Simulation summary

1. HoO₆TaTi (P2₁/c): DFT-r2SCAN bulk elastic modulus 175 GPa